Calculated properties

formula & space group & system & functional & remark & electron affinity [eV] & observed \\
\hline
GaAlSb2 & P3m1 & (11-20) surface, 11.0 Å film & PBE & - & 3.87 & - \\
3R-S$_2$W & - & sheet, 2 monolayers & rev-vdW-DF2 & doubtful & 4.02 & - \\
(11$\bar{2}$0)-oriented Al$_2$InN$_3$ surface & P3m1 & 4.9 Å thick & HSE06@PBE & - & 4.07 & - \\
PbS & - & neutral S vacancy in a sheet, 36-atom cell & LDA & doubtful & 3.16 & - \\
(11$\bar{2}$0)-oriented CdPbTe$_2$ surface & R$\bar{3}$m & 4.4 Å thick & PBEsol & - & 3.93 & - \\
(11$\bar{2}$0)-oriented CuPt-ordered In$_{0.5}$Ga$_{0.5}$Sb surface & - & 8.9 Å thick & HSE06 & - & 3.68 & - \\
InGa3AlAs5 & Cm & (010) surface, 6.2 Å film & PBE & - & 4.64 & - \\
ordered GaTe$_{0.75}$S$_{0.25}$ & - & sheet & r2SCAN & doubtful & 4.19 & - \\
(010)-oriented CsO surface & Immm & 12.7 Å thick & PBEsol & - & 1.11 & - \\
WMoS4 & Pm & sheet, 1 layer & LDA & - & 4.27 & - \\
ordered As$_2$S$_{1.5}$Se$_{1.5}$ & Cm & sheet, 2 monolayers & HSE06@PBE & doubtful & 4.19 & - \\
MoSeTe & - & sheet & PBE & doubtful & 4.23 & - \\
(11$\bar{2}$0)-oriented AlGaInN$_3$ surface & P3m1 & 6.6 Å thick & PBE & - & 4.32 & - \\
BiI$_2$S$_2$Sb & Pmn2$_1$ & sheet, 1 monolayer & PBE+D3(BJ) & - & 3.92 & - \\
(110)-oriented rutile-type O$_2$Si surface & - & 6.0 Å thick & PBE+D3 & - & 4.14 & O2Si (phase not stated): electron affinity 0.9 eV \\
rhombohedral I$_3$Sb & - & sheet, 2 monolayers & r2SCAN+D3(BJ) & - & 3.88 & - \\